DFT results

chlorine-doped c-ZnS (F-43m) (Cl on 6.25% of S sites, 1.6×10²¹ Cl atoms per cm³), periodic dopants in the neutral charge state, lattice vectors of the r2SCAN-relaxed undoped host, spin-orbit effects omitted by TASK on r2SCAN geometries (remark: the same calculation in HSE06 missed its lab check) -> computed E_g(doped) − E_g(undoped), taken between host-like band edges -0.085 eV
heavily doped InAs (F-43m) with 3.12% substitution of In by Ga ([Ga] = 5.6×10²⁰ cm⁻³), non-SOC calculation, ordered array of charge-neutral dopants, undoped r2SCAN+rVV10 cell parameters by HSE06 on r2SCAN geometries (remark: this method missed its lab check) -> computed E_g(doped) − E_g(undoped), taken between host-like band edges -0.025 eV
Zn2SnO4 (P4122) doped with 3.1×10^21 cm^-3 Sb on Sn sites (25% substitution), periodic dopants in the neutral charge state, lattice vectors of the r2SCAN-relaxed undoped host, spin-orbit effects omitted by LAK on r2SCAN geometries (remark: the same calculation in HSE06 missed its lab check) -> computed E_g(doped) − E_g(undoped), taken between host-like band edges -0.235 eV
Zn2SnO4 (P4122) doped with 3.1×10^21 cm^-3 Ce on Zn sites (12.5% substitution), r2SCAN cell dimensions of the dopant-free crystal, periodic neutral dopants on 4-coordinate sites with O ligands, spin-orbit effects excluded by LAK on r2SCAN geometries (remark: the same calculation in HSE06 missed its lab check) -> computed E_g(doped) − E_g(undoped), taken between host-like band edges 0.197 eV
heavily doped SiGe (F-43m) with 3.12% substitution of Ge by Be ([Be] = 7.3×10²⁰ cm⁻³), ordered-alloy model without spin-orbit coupling, periodic arrangement of neutral dopant atoms, undoped bulk r2SCAN cell dimensions by LAK on r2SCAN geometries (remark: the same calculation in HSE06 missed its lab check) -> computed E_g(doped) − E_g(undoped), taken between host-like band edges -0.092 eV
Si3Ge (P-4m2) with Pb on 2.08% of the Si sites (7.5×10²⁰ cm⁻³), ordered alloy, periodic array of neutral dopants, site beside 2 Si and 2 Ge, at the undoped r2SCAN lattice, site symmetry mm2, no spin-orbit coupling by LAK on r2SCAN geometries (remark: the same calculation in HSE06 missed its lab check; another form is close in energy, and other methods may prefer it) -> computed E_g(doped) − E_g(undoped), taken between host-like band edges -0.058 eV
cubic SiC (3C, F-43m) with 6.25% of the silicon atoms replaced by titanium (3.0×10²¹ cm⁻³), periodic dopants in the neutral charge state, lattice vectors of the r2SCAN-relaxed undoped host, spin-orbit effects omitted by LAK on r2SCAN geometries (remark: the same calculation in HSE06 missed its lab check) -> computed E_g(doped) − E_g(undoped), taken between host-like band edges 0.178 eV
GaN (P63mc) with In on 2.78% of the Ga sites (1.2×10²¹ cm⁻³), periodic array of neutral dopants, at the undoped r2SCAN lattice, no spin-orbit coupling by HSE06 on r2SCAN geometries (remark: this method missed its lab check) -> computed E_g(doped) − E_g(undoped), taken between host-like band edges -0.054 eV
BAs (space group F-43m) doped with S to 2.3×10²¹ cm⁻³ (6.25% substitution of As), periodic dopants in the neutral charge state, lattice vectors of the r2SCAN-relaxed undoped host, spin-orbit effects omitted by HSE06 on r2SCAN geometries (remark: this method missed its lab check) -> computed E_g(doped) − E_g(undoped), taken between host-like band edges -0.028 eV
Zn2SnO4 (P4122) doped with 1.5×10^21 cm^-3 Mo on Sn sites (12.5% substitution), periodic dopants in the neutral charge state, lattice vectors of the r2SCAN-relaxed undoped host, spin-orbit effects omitted by LAK on r2SCAN geometries (remark: not checked against measurements; other states lie between the host-like edges) -> computed E_g(doped) − E_g(undoped), taken between host-like band edges 0.162 eV
AlAs (space group F-43m) doped with S to 1.4×10²¹ cm⁻³ (6.25% substitution of As), periodic dopants in the neutral charge state, lattice vectors of the r2SCAN-relaxed undoped host, spin-orbit effects omitted by HSE06 on r2SCAN geometries (remark: this method missed its lab check) -> computed E_g(doped) − E_g(undoped), taken between host-like band edges 0.000 eV
4H-SiC (P63mc) with Ti on 1.56% of the C sites (7.6×10²⁰ cm⁻³), periodic array of neutral dopants, site beside 4 Si (quasi-cubic), at the undoped r2SCAN lattice, site symmetry m, no spin-orbit coupling by TASK on r2SCAN geometries (remark: the same calculation in HSE06 missed its lab check; other states lie between the host-like edges) -> computed E_g(doped) − E_g(undoped), taken between host-like band edges 0.152 eV